First-principles data

Within r2SCAN, CdCu₂GeO₄ (#13) is found to have a density of 6.34 g cm⁻³, a formation energy ΔE_cp relative to the most competing phases of 44 meV per atom and a cohesive energy E_c of 4.19 eV/atom.

Al₃Cu₄Te₇ (#5) was studied in r2SCAN, where its density equals 5.38 g cm⁻³, its formation energy ΔE_cp relative to the most competing phases equals 7 meV per atom, its cohesive energy E_c equals 3.39 eV/atom and its DOS(E_F) equals 0.37 per eV per atom.

Within r2SCAN+rVV10, VTi₄GaO₁₂ (#51) is found to have a density of 4.58 g cm⁻³ and a cohesive energy E_c of 6.44 eV/atom.

Within r2SCAN, Sc4Ta3C7 (P2/m) (no spin) is found to have a density of 7.94 g cm⁻³, a cohesive energy E_c of 7.44 eV/atom and a DOS(E_F) of 0.158 per eV per atom.

Within r2SCAN, Mo₂KO₅ (#12) is found to have a density of 5.07 g cm⁻³, a formation energy ΔE_cp relative to the most competing phases of 138 meV per atom, a cohesive energy E_c of 5.34 eV/atom and a DOS(E_F) of 0.22 per eV per atom.

Within r2SCAN, Sn₃ZrO₈ (#31) is found to have a density of 6.48 g cm⁻³, a formation energy ΔE_cp relative to the most competing phases of 18 meV per atom and a cohesive energy E_c of 5.50 eV/atom.

Within r2SCAN+rVV10, Sn2Te5 (C2/m) is found to have a density of 5.93 g cm⁻³, a formation energy ΔE_cp relative to the most competing phases of 74 meV per atom and a cohesive energy E_c of 2.87 eV/atom.

Sc16Ge11Te (P-4) was studied in r2SCAN, where its density equals 4.79 g cm⁻³, its formation energy ΔE_cp relative to the most competing phases equals 32 meV per atom, its cohesive energy E_c equals 4.84 eV/atom and its DOS(E_F) equals 0.61 per eV per atom.